Relaxed structures from a DFT study of NbP (I41md); NbAs-type structure, in shear on (001) along [110]

They can include metastable forms, forms that only their symmetry keeps from distorting, and reference structures, such as a clean host or a free molecule. Many lattices were held, and may come from another functional.

The crystal (NbP), relaxed in r2SCAN with its shear strain held at 1.4% and its other strains free:
{"group": "Cc", "cell": {"a": 4.723, "b": 4.723, "c": 6.163, "beta": 111.73}, "sites": [["Nb", "4a", 0.3759, 0.3769, 0.5001], ["P", "4a", 0.4571, 0.1234, 0.1659]]}

The crystal (NbP), relaxed in r2SCAN with its shear strain held at 3.5% and its other strains free:
{"group": "Cc", "cell": {"a": 4.722, "b": 4.722, "c": 6.124, "beta": 110.66}, "sites": [["Nb", "4a", 0.3771, 0.3797, 0.5], ["P", "4a", 0.4559, 0.1208, 0.166]]}

The crystal (NbP), relaxed in r2SCAN with its shear strain held at 7% and its other strains free:
{"group": "Cc", "cell": {"a": 4.717, "b": 4.719, "c": 6.072, "beta": 108.81}, "sites": [["Nb", "4a", 0.379, 0.3842, 0.4998], ["P", "4a", 0.454, 0.1167, 0.1662]]}

The crystal (NbP), relaxed in r2SCAN with its shear strain held at 10.5% and its other strains free:
{"group": "Cc", "cell": {"a": 4.708, "b": 4.711, "c": 6.041, "beta": 106.87}, "sites": [["Nb", "4a", 0.3807, 0.3884, 0.4993], ["P", "4a", 0.4523, 0.1125, 0.1667]]}

The crystal (NbP), relaxed in r2SCAN with its shear strain held at 14% and its other strains free:
{"group": "Cc", "cell": {"a": 4.694, "b": 4.701, "c": 6.03, "beta": 104.85}, "sites": [["Nb", "4a", 0.3823, 0.3925, 0.4986], ["P", "4a", 0.4507, 0.1082, 0.1674]]}

The crystal (NbP), relaxed in r2SCAN with its shear strain held at 17.5% and its other strains free:
{"group": "Cc", "cell": {"a": 4.675, "b": 4.685, "c": 6.038, "beta": 102.78}, "sites": [["Nb", "4a", 0.3844, 0.3968, 0.4977], ["P", "4a", 0.4486, 0.1041, 0.1683]]}

The crystal (NbP), relaxed in r2SCAN with its shear strain held at 24.5% and its other strains free:
{"group": "Cc", "cell": {"a": 4.617, "b": 4.649, "c": 6.105, "beta": 98.53}, "sites": [["Nb", "4a", 0.3903, 0.4052, 0.4956], ["P", "4a", 0.4427, 0.0961, 0.1704]]}

The crystal (NbP), relaxed in r2SCAN with its shear strain held at 28% and its other strains free:
{"group": "Cc", "cell": {"a": 4.579, "b": 4.63, "c": 6.152, "beta": 96.41}, "sites": [["Nb", "4a", 0.3946, 0.4098, 0.4943], ["P", "4a", 0.4384, 0.0916, 0.1717]]}

The crystal (NbP), relaxed in r2SCAN with its shear strain held at 21% and its other strains free:
{"group": "Cc", "cell": {"a": 4.648, "b": 4.669, "c": 6.063, "beta": 100.66}, "sites": [["Nb", "4a", 0.3872, 0.4009, 0.4968], ["P", "4a", 0.4458, 0.1002, 0.1692]]}

The crystal (NbP), relaxed in PBEsol with its shear strain held at 1.4% and its other strains free:
{"group": "Cc", "cell": {"a": 4.697, "b": 4.697, "c": 6.085, "beta": 111.9}, "sites": [["Nb", "4a", 0.3763, 0.377, 0.5007], ["P", "4a", 0.4567, 0.1231, 0.1653]]}

The crystal (NbP), relaxed in PBEsol with its shear strain held at 3.5% and its other strains free:
{"group": "Cc", "cell": {"a": 4.695, "b": 4.696, "c": 6.046, "beta": 110.83}, "sites": [["Nb", "4a", 0.3776, 0.3799, 0.5006], ["P", "4a", 0.4554, 0.1201, 0.1654]]}

The crystal (NbP), relaxed in PBEsol with its shear strain held at 7% and its other strains free:
{"group": "Cc", "cell": {"a": 4.689, "b": 4.692, "c": 5.996, "beta": 108.97}, "sites": [["Nb", "4a", 0.3795, 0.3847, 0.5002], ["P", "4a", 0.4535, 0.1152, 0.1658]]}

The crystal (NbP), relaxed in PBEsol with its shear strain held at 10.5% and its other strains free:
{"group": "Cc", "cell": {"a": 4.676, "b": 4.683, "c": 5.968, "beta": 107.01}, "sites": [["Nb", "4a", 0.3813, 0.3895, 0.4995], ["P", "4a", 0.4517, 0.1102, 0.1665]]}

The crystal (NbP), relaxed in PBEsol with its shear strain held at 14% and its other strains free:
{"group": "Cc", "cell": {"a": 4.658, "b": 4.671, "c": 5.959, "beta": 104.97}, "sites": [["Nb", "4a", 0.383, 0.3942, 0.4984], ["P", "4a", 0.45, 0.1051, 0.1676]]}

The crystal (NbP), relaxed in PBEsol with its shear strain held at 17.5% and its other strains free:
{"group": "Cc", "cell": {"a": 4.634, "b": 4.653, "c": 5.97, "beta": 102.86}, "sites": [["Nb", "4a", 0.3852, 0.3993, 0.4971], ["P", "4a", 0.4478, 0.0998, 0.1689]]}

The crystal (NbP), relaxed in PBEsol with its shear strain held at 24.5% and its other strains free:
{"group": "Cc", "cell": {"a": 4.563, "b": 4.607, "c": 6.041, "beta": 98.55}, "sites": [["Nb", "4a", 0.3909, 0.411, 0.4935], ["P", "4a", 0.4421, 0.0882, 0.1725]]}

The crystal (NbP), relaxed in PBEsol with its shear strain held at 21% and its other strains free:
{"group": "Cc", "cell": {"a": 4.602, "b": 4.632, "c": 5.997, "beta": 100.72}, "sites": [["Nb", "4a", 0.3878, 0.405, 0.4954], ["P", "4a", 0.4452, 0.0942, 0.1706]]}

The crystal (NbP), relaxed in RPBE with its shear strain held at 1.4% and its other strains free:
{"group": "Cc", "cell": {"a": 4.753, "b": 4.753, "c": 6.186, "beta": 111.79}, "sites": [["Nb", "4a", 0.376, 0.3769, 0.5003], ["P", "4a", 0.457, 0.1233, 0.1657]]}

The crystal (NbP), relaxed in RPBE with its shear strain held at 3.5% and its other strains free:
{"group": "Cc", "cell": {"a": 4.751, "b": 4.752, "c": 6.147, "beta": 110.72}, "sites": [["Nb", "4a", 0.3772, 0.3797, 0.5002], ["P", "4a", 0.4558, 0.1206, 0.1658]]}

The crystal (NbP), relaxed in RPBE with its shear strain held at 7% and its other strains free:
{"group": "Cc", "cell": {"a": 4.746, "b": 4.748, "c": 6.097, "beta": 108.86}, "sites": [["Nb", "4a", 0.3791, 0.3843, 0.4999], ["P", "4a", 0.4539, 0.1161, 0.1661]]}

The crystal (NbP), relaxed in RPBE with its shear strain held at 10.5% and its other strains free:
{"group": "Cc", "cell": {"a": 4.735, "b": 4.74, "c": 6.068, "beta": 106.9}, "sites": [["Nb", "4a", 0.3806, 0.3887, 0.4993], ["P", "4a", 0.4524, 0.1116, 0.1667]]}

The crystal (NbP), relaxed in RPBE with its shear strain held at 14% and its other strains free:
{"group": "Cc", "cell": {"a": 4.718, "b": 4.727, "c": 6.059, "beta": 104.87}, "sites": [["Nb", "4a", 0.3826, 0.3933, 0.4984], ["P", "4a", 0.4504, 0.1069, 0.1676]]}

The crystal (NbP), relaxed in RPBE with its shear strain held at 17.5% and its other strains free:
{"group": "Cc", "cell": {"a": 4.695, "b": 4.712, "c": 6.073, "beta": 102.77}, "sites": [["Nb", "4a", 0.3846, 0.3978, 0.4973], ["P", "4a", 0.4484, 0.1025, 0.1687]]}

The crystal (NbP), relaxed in RPBE with its shear strain held at 24.5% and its other strains free:
{"group": "Cc", "cell": {"a": 4.633, "b": 4.67, "c": 6.143, "beta": 98.51}, "sites": [["Nb", "4a", 0.3905, 0.4077, 0.4946], ["P", "4a", 0.4425, 0.0928, 0.1714]]}

The crystal (NbP), relaxed in RPBE with its shear strain held at 21% and its other strains free:
{"group": "Cc", "cell": {"a": 4.668, "b": 4.692, "c": 6.099, "beta": 100.66}, "sites": [["Nb", "4a", 0.3873, 0.4025, 0.4962], ["P", "4a", 0.4457, 0.0978, 0.1698]]}
